First-principles data

Crystal	Symmetry	System	Functional	Result
Ge10Sn3SiC2	Cm	+3.6% uniaxial strain along [010]	DFT-r2SCAN	longest Si–X distance (X = first-shell neighbor) 2.018 Å; mean transverse strain ε_trans -0.826 %
L12 Pt3Ag	Pm-3m, #221	-	SCAN	Fermi velocity averaged over the Fermi surface 4.200 10⁵ m/s
VFe2Pt2	C2/m	+1% uniaxial strain along [010]	PBEsol+DMFT	maximum PM-phase persistent d-shell moment 1.729 μ_B; instantaneous d-shell moment (maximum over sites) 2.368 μ_B; quasiparticle mass enhancement 2.997
Ba6Pd5O15	R32, #155	-	DFT-PBEsol	average volume per atom 15 Å^3/atom
Co5Ni3Pt2	Amm2	-	DFT-r2SCAN	unit cell dimension a 4.090 Å; lattice constant b 2.603 Å; lattice constant c 22.10 Å; density ρ 12.15 g/cm3; mean nearest-neighbour distance 2.487 Å; d_min(Ni–first shell) 2.405 Å
InGaP2	P3m1, #156	-	DFT-r2SCAN	orientationally averaged effective hole mass (harmonic average) 0.275 m₀
FePt4Ni4	I4/mmm, #139	-	SOGGA	calculated E_g 0.0 eV
Ga4NP2As	Pmm2, #25	on the lattice of Al4NP2As	DFT-PBEsol	orientationally averaged effective hole mass (harmonic average) 0.166 m₀